{"formula": "GaAs(110) surface carrying 3.0 adsorbed chlorine atoms per nm², with no adsorbates beforehand", "case": "1.35 nm² cell", "xc": "r²SCAN+rVV10", "remark": "a rebuilt layer, which a real surface needn't reach; from a provisional projection", "pre-modification mean ICOHP of the back bonds to As that survive, at surface Ga that becomes bonded to 1 added Cl [eV]": -5.27, "final-state average ICOHP of the unbroken back bonds to As of surface Ga atoms having 1 added Cl neighbours [eV]": -4.72}
{"formula": "NH2(ads) on clean Rh(111)", "case": "coverage 1.01 per nm², intact", "xc": "r²SCAN+rVV10", "shortest bond from adsorbate N to surface Rh [Å]": 2.05, "largest Δd(N-H) on adsorption [Å]": -0.010}
{"formula": "bare Ru(0001)", "case": "C atom (in CO; bonded to O, and to 3 Ru of the surface) of the adsorbed product of the step Ru(dmbd)(CO)3 → Ru(dmbd)(CO)2* + CO* (dmbd = 2,3-dimethylbutadiene), coverage 0.99 per nm²", "xc": "RPBE ΔSCF on r²SCAN+rVV10 geometries", "remark": "its lab check passed, but had no case like this; the product may have lower forms", "carbon 1s electron binding energy below the Fermi level after calibration against a single experimental peak [eV]": 284.95}
{"formula": "Ga-doped rutile TiO2 with 4 Ga replacing Ti and 2 O vacancies per 8 formula units", "case": "lowest arrangement found, stress-free, space group P1, the ideal rutile cell's axes a ≤ b", "xc": "DFT-PBEsol", "remark": "the same calculation in PBEsol on the r2SCAN+rVV10 structure missed its lab check; the rutile cell is probably only metastable", "ε_∞,aa": 5.06, "optical dielectric constant along the b axis": 5.12, "cc component of the high-frequency dielectric tensor ε_∞": 5.76}